Crystal  Symmetry  Case  Functional  Remark  Result
gaseous Hdmamp  -  name: 1-dimethylamino-2-methyl-2-propanol  CCSD(T)//ωB97X-D3(BJ)  -  vertical IP 8.60 eV; adiabatic ionization energy (AIE) 7.53 eV
cleavage of fluorine from surface-bound SiF3I, with SiF2I and F both staying adsorbed, on Mo5Si3(110) terminated by silicon  -  -  optB88-vdW//rev-vdW-DF2  the same calculation in rev-vdW-DF2 missed its lab check; the saddle is mainly another motion than the bond's breaking  ETS − EIS, with the adsorbed reactant as initial state 0.91 eV; energy of the activated complex relative to the reactant in the gas phase 0.51 eV
gaseous SbEt  -  name: ethylantimony  binary-encounter-Bethe (BEB) theory on G0W0 levels//ωB97X-D3(BJ)  not checked against measurements  electron ionization (EI) cross-section peak energy 59 eV
HfZrO4  P-1  Rh on Zr's site, an ordered alloy  DD-RSH-CAM  -  zero-phonon line energy E_ZPL for capture of an electron by the defect with charge 0 4.26 eV; Franck–Condon shift for electron capture at charge 0 0.89 eV; average phonon energy for electron capture in charge state 0 76 meV; lower bound on the Huang–Rhys factor S for electron capture in charge state 0 11.6; classical ΔEb for nonradiative electron capture at charge 0 3.21 eV; peak photon energy emitted if electron capture by the 0 charge state is radiative 3.38 eV
antipolar orthorhombic Pbca Hf0.5Zr0.5O2 with cation fractions of 6.25% gallium and 6.25% phosphorus  -  unstressed, disorder represented by a single Hf14Zr14Ga2P2O64 quasirandom cell  HSE06 on r2SCAN+rVV10 geometries  not checked against measurements  shift of the highest occupied level from its position in the polar Pca2_1 phase, using anion alignment 0.16 eV; E_CBM − E_CBM(polar Pca21 phase), aligned at the anions -0.22 eV
conversion of adsorbed Co(CH2CHCH2)(CO)3 and adsorbed oxygen into adsorbed Co(CH2CHCH)(CO)3 and adsorbed OH on Co(0001)  -  -  harmonic transition-state theory on rev-vdW-DF2  this method missed its lab check on barriers; a ligand is bound by another atom than usual  log₁₀(k1/s⁻¹), forward step, per site with θ = 1 for each adsorbed reactant, T = 200 °C 1.6; log₁₀(k1/s⁻¹), forward step, per site with θ = 1 for each adsorbed reactant, T = 300 °C 3.6; log₁₀(k1/s⁻¹), forward step, per site with θ = 1 for each adsorbed reactant, T = 400 °C 5.1
OsSi  Pm-3m  free-standing 0.73 nm thick (100) film, 5 atomic layers, both faces Si-terminated  RPBE on rescaled r2SCAN geometries  not checked against measurements  per-atom excess energy E_exc vs. bulk (0 K, extra atoms vs. diamond Si) 0.418 eV per atom; excess energy per unit nominal surface area at 0 K with diamond-structure silicon as the reference for surplus atoms 1.90 J/m^2
otherwise clean GaAs(110) surface  -  reaction CH3* + H* → CH4(g) (recombinative desorption) at two bonded surface atoms (Ga-CH3 and N-H), 1.35 nm² supercell  r2SCAN+rVV10  this method missed its lab check on barriers  Ea 2.02 eV; backward barrier from the adsorbed products 1.31 eV
β-Si3N4(0001) surface terminated with 6.0 NH2 and 6.0 NH per nm²  -  band of the N-H stretch of NH bonded to Hf and Si (one mode per cell) at the reacting site after the step N-H* + N-HfCl3* → (N)2HfCl2* + HCl (earlier: HfCl4 binds at N-H and loses Cl as HCl), 1.5 nm² surface cell  r2SCAN+rVV10  the product may have lower forms  ⟨d⟩ of the stretching bonds 1.020 Å; bond-parallel Cartesian force constant k∥ between the two bonded atoms 39.4 eV/Å²
B1 magnesium oxide  -  substitutional Hf impurity at the Mg site, M_tot = 0 μ_B at q = +2, M_tot = 1 μ_B at q = +1  DFT-HSE06  from an extrapolated curve; such barriers missed their lab check, and real ones can be far lower  classical activation energy for electron capture at charge +2, from the CC diagram 0.02 eV; ΔEb for e⁻ capture (Marcus), initial charge state +2 0.02 eV
zincite (zinc oxide)  -  N-S pair (N_O–S_O), charge +2, spin 1/2, about C1 symmetry, nucleus: N with 1 S at 1.67 Å and 3 Zn at 2.05 to 2.09 Å, part of the defect and with the most spin  DFT-HSE06  -  ¹⁴N A-tensor eigenvalue of smallest magnitude -5.37 MHz; ¹⁴N HFC principal value Aii (second largest in magnitude) -5.98 MHz; A(¹⁴N) principal value (largest in magnitude) 61.1 MHz; core contribution to A_iso(¹⁴N) -22.7 MHz
single Ni atom adsorbed on Ti(0001) at a biaxial strain of −1.5%  -  -  DFT-PBEsol  not checked against measurements; the program warned about an electronic state  surface migration energy by the hopping mechanism, easiest direction 0.192 eV
amorphous In-Zn oxide (In:Zn = 1:1)  -  O atom (bonded to 3 In at 2.08 to 2.13 Å), defect-free, quenched sample 6  r2SCAN with semicore states  such values missed their lab check; a learned potential made the glass  NQCC C_Q for ¹⁷O 5.23 MHz
surface-hydroxylated m-HfO2(-111) (2.3 OH_t and 2.3 OH_br per nm²)  -  surface Hf atom (bonded to 6 O, and to N of the adsorbate; 1.5 Å below the adsorbate-free surface's top heavy atom) beside the adsorbed product of the step O-H* + Ta(NMe2)5 → O-Ta(NMe2)4* + HNMe2, surface coverage 0.76 nm⁻²  r2SCAN ΔSCF on r2SCAN+rVV10 geometries  its lab check passed, but had no case like this; its calibration, in a metal, may not carry over; the product may have lower forms; less sure for a transition metal in a compound  BE(Hf 4f7/2) relative to E_vac of the surface prior to adsorption (single-line experimental calibration) 21.33 eV
gas-phase reaction Ru(C2H5)Cp(CO)2 + SiF(OH)(OSiH3)2 → Ru(OSiF(OSiH3)2)Cp(CO)2 + C2H6  -  second reactant: a molecular model of a silanol beside a fluoride; surface modeled: silica  PBE0-D3(BJ) on a saddle from the learned potential OrbMol-v2  not checked against measurements; DFT didn't confirm this saddle  electronic energy of the transition structure in step 2 of the 2-step singlet mechanism referenced to the isolated reactants 115.9 kJ mol⁻¹
the (40-43) twin boundary in WC-type TaN  -  -  DFT-r2SCAN  not checked against measurements; a lower structure may exist  W_sep referenced to bulk-cut surfaces after relaxation 3.69 J/m^2
the gas-phase reaction Ru(CO)4(NH3) → Ru(CO)4 + NH3  -  -  a collision-limit estimate on PBE0-D3(BJ)  not checked against measurements  log10(k∞,max/s⁻¹) at 200 °C 8.1; log10(k∞,max/s⁻¹) at 300 °C 9.8
phosphosilicate glass with one P to eight Si (modelled as Si32P4O74)  -  reaction Si-O + CH3OH → Si-OCH3 + H-O of one molecule with one Si-O bond, at one 1.63 Å bond picked for a low transition state, with the attacked Si bonded to 4 O, and the leaving O to 1 P and 1 Si at an angle of 155° to the bond  rev-vdW-DF2 on r2SCAN+rVV10 geometries  the same calculation in r2SCAN+rVV10 missed its lab check on reaction energies; the glass is a bond-switching model  net reaction energy E_rxn (reference: molecule in vacuum and empty glass matrix, negative values favorable) -0.30 eV
bulk bcc Mo without defects  -  0 K tensile loading normal to (431), laterally clamped and unsheared, slip excluded by the minimal cell, tension-positive convention  RPBE  -  normal stress σn (ε = 31.5%) 40.0 GPa; normal stress σn (ε = 33%) 39.9 GPa; normal stress σn (ε = 36%) 39.4 GPa; normal stress σn (ε = 39%) 38.7 GPa
hydroxylated α-Al2O3(0001), with 15.3 bridging OH per nm²  -  reaction O-H* + In(NMe2)3 → O-In(NMe2)2* + HNMe2 (first ligand exchange), 1.37 nm² cell  RPBE//r2SCAN+rVV10  r2SCAN+rVV10 missed its lab check on barriers; a barrierless path may exist  activation energy from the adsorbed state 0.77 eV; TS energy relative to isolated reactants 0.59 eV; backward activation energy from the adsorbed product complex 0.83 eV; overall barrier for reaction and desorption, taken as the largest uphill energy difference from any earlier to any later state 0.77 eV
gaseous SeF6  -  name: selenium hexafluoride  binary-encounter-Bethe (BEB) theory on G0W0 levels//ωB97X-D3(BJ)  this method missed its lab check  maximum total electron-impact ionization cross section 9.53 Å²
rhombohedral Bi2Te3  R-3m  P on Te's site, on the 6c site with 3 Bi + 2 Te neighbours at a mean 3.36 Å  DD-RSH-CAM + a hydrogenic model with r2SCAN's band mass  spin-orbit coupling matters here, and is left out; not converged with the cell's size; this method missed its lab check  (0/-) thermodynamic transition level above the valence band edge 0.00 eV; (0/-) thermodynamic transition level below the conduction band edge 0.70 eV
amorphous SiO2 with 4.1 OH groups per square nanometer  -  reaction O-H* + O-Ta(NMe2)4* → (O)2Ta(NMe2)3* + HNMe2 (later ligand exchange; following O-H* + Ta(NMe2)5 → O-Ta(NMe2)4* + HNMe2; the grafted Ta is bonded to one O of the surface), 1.45 nm² supercell  ωB97M-V//r2SCAN+rVV10  r2SCAN+rVV10 missed its lab check on barriers; one patch of a glass that a learned potential made; the saddle may be that of another motion  E_act, greatest rise from an energy minimum to a first-order saddle point 0.34 eV; reverse barrier (largest rise from a minimum to a saddle) 1.20 eV; energetic span of the reaction path, desorption included (largest rise from any state to a later one) 0.96 eV
silicon (100) surface in the 2×1 reconstruction with one chlorine atom at each end of every dimer  -  etch step Cl2(g) → Cl (held as an anion, near the surface but with no covalent bond to it) + Cl (on the site's neighbour Si and the site's own Si), with the surface's Si-Si (the named bond) parted (the first reaction of Cl2 near the Si-Si back bond of (*Ge)(*Si)SiCl2; once the site has reacted with 1 Cl2; Ge in place of one of the site's Si neighbours), cell area 1.18 nm²  HSE06-D3(BJ)//r2SCAN+rVV10  includes the strain of a crowded layer; its k-points omit Γ, so the gap may be too wide  calculated energy gap Eg of the thin slab with its surface states prior to the reaction 1.93 eV; energy of the highest occupied state of the initial slab, referenced to vacuum -6.42 eV; slab LUMO energy vs. vacuum before the reaction step -4.49 eV; calculated HOMO–LUMO gap of the thin slab at the transition state, including surface states 1.37 eV; calculated thin-slab energy gap with the products still on the surface, taking surface states into account 1.51 eV
W  Im-3m  randomly placed Ru atoms on W sites, 12.0 per 100 lattice sites  DFT-PBEsol  -  typical Ru–Ru nearest-neighbor distance 2.87 Å; typical nearest-neighbor distance from Ru to W 2.65 Å; typical W–W nearest-neighbor distance 2.68 Å
GaSb (F-43m) at 6.25% Zn occupancy of the Ga site (1.1×10²¹ Zn atoms per cm³)  -  ordered neutral dopants, r2SCAN+rVV10 lattice parameters of the pristine host, spin-orbit coupling neglected  TASK on r2SCAN geometries  not checked against measurements  impurity potential seen by holes 0.32 eV from EV at a crystal momentum transfer of 0.73 Å⁻¹ (rms matrix element × V_cell) 71 eV Å³
gaseous Ta(CH3CH(CH3)O)Br4  -  -  ωB97X-D3(BJ)  -  molecular dipole moment 4.83 D
reaction Cu(iPr-amd)* → Cu* + iPr-amd* on Al/Cu-terminated η2-CuAl(001) (axes b < c < a)  -  iPr-amd: N,N'-diisopropylacetamidinate  harmonic transition-state theory on optB88-vdW//rev-vdW-DF2  the same calculation in rev-vdW-DF2 missed its lab check on barriers  log10 of the forward rate constant in s⁻¹ at 200 °C 4.7; log10 of the forward rate constant in s⁻¹ at 300 °C 6.0; log10 of the forward rate constant in s⁻¹ at 400 °C 7.0; log10(k_rev/s⁻¹) at 300 °C, per site at unit coverages 3.4; log10 γ at 300 °C, γ = reaction probability per gas-surface collision 0.0
a shorted capacitor of polar (Pca21) Hf0.5Zr0.5O2 (001) between Si-ended CoSi2(001) electrodes  -  8 cation planes thick, ordered alloy, fluorite-type CoSi2 strained to fit the film, abrupt single-domain model, polarization counted from cubic fluorite, with 1/2 O removed and 1/2 N added for each outermost cation at its top interface  PBEsol with a finer k-mesh on r2SCAN+rVV10 geometries  not checked against measurements; the electrode is strained by up to 5.1%  energy of the up-polarized state relative to the down-polarized state 0.15 J/m^2
RuCp adsorbed on Al/Ru-terminated RuAl(110)  -  -  RPBE//rev-vdW-DF2  the same calculation in rev-vdW-DF2 missed its lab check  formation energy w.r.t. Ru(s) + CH4(g) + H2(g) 6.06 eV
Ga dangling bond (backed by three N) with Mg in place of the Ga near the interface of HfO2 on GaN(0001)  -  at a depth of 0.7 Å in GaN, measured from interface 1 between its Ga face (0001) and HfO2  HISS  one site in one model; shallow levels aren't counted  q (E_VBM ≤ EF ≤ E_CBM, GaN) 0.00 e
zincblende gallium phosphide  -  vacancy-H pair (v_P–H_i), charge -1, spin 1/2, about Cs symmetry, nucleus: Ga with 4 P at 2.35 to 2.37 Å, 3.97 Å from the atom with the most spin  DD-PBE0 on HSE06 geometries  -  net spin within the atom's Voronoi cell 0.030 electrons